Computed values

r²SCAN run on WAu₇ (space group Im-3m) (remark: doubtful: the cell and its end members may not have kept one structure) finished: energy of mixing from W and Au in the Im-3m structure = 419.8 meV/atom